Computed values

Ga2AuPt3Mg4 (#5) (+3% biaxial strain in (001), no Poisson relaxation) was studied in r²SCAN, where its mean distance to the nearest neighbour equals 2.642 Å, its shortest distance from Mg to its first shell of neighbours equals 2.808 Å and its longest distance from Mg to its first shell of neighbours equals 3.361 Å.
Within r²SCAN, Sn2AgCuSc2S6 (#8) (under uniaxial strain of +2% in the [100] direction, other dimensions fixed) is found to have a mean distance to the nearest neighbour of 2.440 Å, a shortest distance from Cu to its first shell of neighbours of 2.270 Å and a longest distance from Cu to its first shell of neighbours of 2.386 Å.
Within r2SCAN+D3(BJ), 3R-niobium disulphide (+1.5% [11-20]/[0001] shear strain) is found to have a mean distance to the nearest neighbour of 2.470 Å, a shortest distance from Nb to its first shell of neighbours of 2.469 Å and a longest distance from Nb to its first shell of neighbours of 2.476 Å.
Within r²SCAN, AlGaN2 (#115) (+1.6% biaxial strain in (001), no Poisson relaxation) is found to have a mean distance to the nearest neighbour of 1.933 Å, a shortest distance from Ga to its first shell of neighbours of 1.964 Å and a longest distance from Ga to its first shell of neighbours of 1.970 Å.
PbCuAsO4 (#2) ((001) in-plane biaxial strain of +0.75%) was studied in r²SCAN, where its mean distance to the nearest neighbour equals 1.811 Å and its longest distance from As to its first shell of neighbours equals 1.710 Å.
Ru3Zr5 (#123) (keeping the Ti5Ru3 lattice) was studied in r²SCAN, where its mean distance to the nearest neighbour equals 2.651 Å and its mean distance from the Zr site to its first shell of neighbours equals 2.858 Å.
trigonal AgC2N3 (P3121) (+4.5% shear strain between [0001] and [11-20]) was studied in r²SCAN, where its mean distance to the nearest neighbour equals 1.334 Å, its shortest distance from Ag to its first shell of neighbours equals 2.048 Å and its longest distance from Ag to its first shell of neighbours equals 2.059 Å.
Within r²SCAN, Si2CN4 (#41) (+1% biaxial strain in (001), no Poisson relaxation) is found to have a mean distance to the nearest neighbour of 1.498 Å, a shortest distance from Si to its first shell of neighbours of 1.703 Å and a longest distance from Si to its first shell of neighbours of 1.740 Å.
NiLaSi2 (#160) (keeping the SrNiSi2 lattice) was studied in r²SCAN, where its mean distance to the nearest neighbour equals 2.530 Å and its mean distance from the La site to its 11 nearest neighbours equals 3.281 Å.
palladinite (palladium(II) oxide) (under uniaxial strain of +3% in the [001] direction, other dimensions fixed) was studied in r²SCAN, where its mean distance to the nearest neighbour equals 2.061 Å, its shortest distance from O to its first shell of neighbours equals 2.061 Å and its longest distance from O to its first shell of neighbours equals 2.061 Å.
Within r²SCAN, HgPb3S2Te2 (#156) (keeping the Cd3HgS2Te2 lattice) is found to have a mean distance to the nearest neighbour of 2.716 Å and a mean distance from the Pb site to its 4 nearest neighbours of 2.851 Å.
Within r²SCAN, Au2CaGeS4 (#23) (keeping the CaAg2GeS4 lattice) is found to have a mean distance to the nearest neighbour of 2.353 Å and a mean distance from the Au site to its 5 nearest neighbours of 2.666 Å.
Within r²SCAN, Zr2LaSrO6 (#121) (keeping the SrLaTi2O6 lattice) is found to have a mean distance to the nearest neighbour of 2.086 Å and a mean distance from the Zr site to its 6 nearest neighbours of 2.012 Å.
Hg3SnMg2Se3Te3 (#8) (keeping the Mg2ZnHg3Se3Te3 lattice) was studied in HSE06, where its mean distance to the nearest neighbour equals 2.643 Å and its mean distance from the Sn site to its 4 nearest neighbours equals 2.913 Å.
GaCaSi (#47) (keeping the SrGaSi lattice) was studied in r²SCAN, where its mean distance to the nearest neighbour equals 2.715 Å and its mean distance from the Ca site to its 12 nearest neighbours equals 3.383 Å.
Within r²SCAN, Nb2Sc5O12 (#12) (keeping the La5Nb2O12 lattice) is found to have a mean distance to the nearest neighbour of 2.005 Å and a mean distance from the Sc site to its first shell of neighbours of 2.325 Å.
Pt8NiPd (P4/m) (+1.6% biaxial strain in the (001) plane, other dimensions held) was studied in r²SCAN, where its mean distance to the nearest neighbour equals 2.742 Å, its shortest distance from Pt to its first shell of neighbours equals 2.727 Å and its longest distance from Pt to its first shell of neighbours equals 2.869 Å.
V5Hf (#65) (keeping the NbV5 lattice) was studied in GGA-PBEsol, where its mean distance to the nearest neighbour equals 2.503 Å and its mean distance from the Hf site to its 14 nearest neighbours equals 2.837 Å.
Within HSE06, CaTl2GeSe4 (I-42m) (on the lattice of CaTl2SiSe4) is found to have a mean distance to the nearest neighbour of 2.672 Å and a mean distance from the Ge site to its 4 nearest neighbours of 2.378 Å.
Within r²SCAN, Ge6SiO8 (#216) (keeping the Sn6SiO8 lattice) is found to have a mean distance to the nearest neighbour of 1.834 Å and a mean distance from the Ge site to its 2 nearest neighbours of 1.915 Å.
Within r2SCAN+D3(BJ), PtSn2NbSe8 (#10) (keeping the NbSn2PtS8 lattice) is found to have a mean distance to the nearest neighbour of 2.546 Å and a mean distance from the Se site to its 3 nearest neighbours of 2.595 Å.
Within r²SCAN, LiK2As (#160) (keeping the K2LiP lattice) is found to have a mean distance to the nearest neighbour of 3.010 Å and a mean distance from the As site to its 3 nearest neighbours of 2.748 Å.
Within r²SCAN, ZnSr2O3 (#62) (+2% biaxial strain in (100), no Poisson relaxation) is found to have a mean distance to the nearest neighbour of 2.177 Å, a shortest distance from O to its first shell of neighbours of 1.963 Å and a longest distance from O to its first shell of neighbours of 2.042 Å.
Within r²SCAN, CdInAsS (R3m) (on the lattice of CdInPS) is found to have a mean distance to the nearest neighbour of 2.530 Å and a mean distance from the As site to its 4 nearest neighbours of 2.562 Å.